| Compound | System | Theory | Remark | Result |
|---|---|---|---|---|
| gaseous NbF5(thf) | name: pentafluoro(tetrahydrofuran)niobium | G0W0@ωB97X-D3(BJ)//ωB97X-D3(BJ) | not checked against measurements | binding energy of occupied level 25, counted from the highest, with levels of like energy grouped 36.0 eV |
| gaseous W(vtms)(CO)4 | name: tetracarbonyl(vinyltrimethylsilane)tungsten | G0W0@ωB97X-D3(BJ)//ωB97X-D3(BJ) | not checked against measurements | binding energy of occupied level 25, counted from the highest, with levels of like energy grouped 22.5 eV; binding energy of occupied level 26, counted from the highest, with levels of like energy grouped 23.3 eV; binding energy of occupied level 27, counted from the highest, with levels of like energy grouped 24.3 eV; binding energy of occupied level 28, counted from the highest, with levels of like energy grouped 33.6 eV; binding energy of occupied level 29, counted from the highest, with levels of like energy grouped 34.2 eV |